Calculations on a sheet of SnGeSeTe (space group Pmc21) (1 layer) with HSE06@PBE yield a calculated lowest direct bandgap of 1.311 eV.

Calculations on orthorhombic Nb₂S₅ (space group Pmmn) with vdW-DF2 yield a calculated lowest direct bandgap of 0.843 eV.